{"formula": "B in place of Si at the interface of TiSi(101) on Si(001)", "case": "1.69×10¹⁴ per cm²", "xc": "DFT-r2SCAN", "remark": "a lone dopant may differ; an idealized interface; this method failed its lab check", "E(interstitial in TiSi bulk) − E(main interface site) [eV]": 0.42, "E_rel (Si site, TiSi interior, main interface site = 0) [eV]": 0.46}
{"formula": "P incorporated on Ge or Si sites at the boundary between the Ge layer and the underlying Si(110)", "case": "1.59×10¹⁴ atoms/cm²", "xc": "DFT-r2SCAN", "energy on the substitutional site in the interior of Ge relative to the main interface site [eV]": 0.07}
{"formula": "arsenic replacing silicon at the interface between NiSi₂(001) and Si(001)", "case": "1.69×10¹⁴ atoms/cm²", "xc": "DFT-r2SCAN", "remark": "an idealized interface; this method failed its lab check", "energy on the substitutional site in the interior of Si relative to the main interface site [eV]": 0.24, "substitutional impurity energy in the seventh atomic plane of silicon, referenced to the principal interface site [eV]": 0.21, "E(Si site, 3rd atomic layer of Si) − E(main interface site) [eV]": 0.00, "energy for Si-site substitution in the second atomic layer of Si with respect to the main interfacial site [eV]": 0.22, "energy change on moving the impurity from the main interface site to a substitutional site in the first silicon atomic layer [eV]": 0.30, "E_rel (Si site, NiSi₂ interior, main interface site = 0) [eV]": 0.77}
{"formula": "Si_Al, Si_Ga or Si_In at the In₀.₅Al₀.₅P/In₀.₅Ga₀.₅P(001) interface", "case": "1.55×10¹⁴ atoms/cm²", "xc": "DFT-r2SCAN", "relative energy E_rel at the indium site in the 1st atomic plane of In₀.₅Al₀.₅P (main interface site taken as zero) [eV]": 0.18, "E_rel (Al site, In₀.₅Al₀.₅P interior, main interface site = 0) [eV]": 0.34, "E_rel (In site, In₀.₅Al₀.₅P interior, main interface site = 0) [eV]": 0.17}
{"formula": "Te in place of Ge or Si at the interface of NiSi0.5Ge0.5(10-1) on Si0.5Ge0.5(111)", "case": "1.88×10¹⁴ per cm²", "xc": "DFT-HSE06", "remark": "an idealized interface; the same calculation in r2SCAN failed its lab check", "E_rel (Ge site, Si₀.₅Ge₀.₅ interior, main interface site = 0) [eV]": 2.46, "relative energy ΔE at the substitutional Ge site in the third atomic layer of Si₀.₅Ge₀.₅ (main interface site taken as zero) [eV]": 1.54, "relative energy E_rel at the germanium site in the 1st atomic plane of NiSi₀.₅Ge₀.₅ (main interface site taken as zero) [eV]": 0.00, "E_rel (Ge site, NiSi₀.₅Ge₀.₅ interior, main interface site = 0) [eV]": 1.41}
{"formula": "Zr in place of Ni at the interface of NiSi0.5Ge0.5(010) on Si0.5Ge0.5(001)", "case": "1.62×10¹⁴ per cm²", "xc": "DFT-r2SCAN", "remark": "another sort of site lies lower; a lone dopant may differ; an idealized interface; this method failed its lab check", "E_rel (Ni site, NiSi₀.₅Ge₀.₅ interior, main interface site = 0) [eV]": 1.39, "E_rel (Ge site, NiSi₀.₅Ge₀.₅ interior, main interface site = 0) [eV]": 0.29}
{"formula": "indium replacing silicon at the interface between NiSi(001) and Si(001)", "case": "1.12×10¹⁴ atoms/cm²", "xc": "DFT-HSE06", "remark": "the contact is strongly strained; an idealized interface; the same calculation in r2SCAN failed its lab check", "energy on the substitutional site in the interior of Si relative to the main interface site [eV]": 1.75, "E(Si site, 3rd atomic layer of Si) − E(main interface site) [eV]": 0.93, "energy change on moving the impurity from the main interface site to a substitutional site in the first silicon atomic layer [eV]": 0.00, "E(interstitial at interface) − E(main interface site) [eV]": -0.18, "energy change on moving the impurity from the main interface site to the Si site in the second atomic layer of NiSi [eV]": 0.04, "E_rel (Si site, NiSi interior, main interface site = 0) [eV]": 1.06}
{"formula": "Cu as an interstitial at the interface of Si on Si0.75Ge0.25(001)", "case": "1.66×10¹⁴ per cm²", "xc": "DFT-r2SCAN", "remark": "the alloy is an ordered stand-in", "E(interstitial in Si₀.₇₅Ge₀.₂₅ bulk) − E(main interface site) [eV]": 0.09, "E(interstitial at interface) − E(main interface site) [eV]": 0.00, "relative energy of an interstitial in bulk silicon (main interface site as zero) [eV]": 0.02}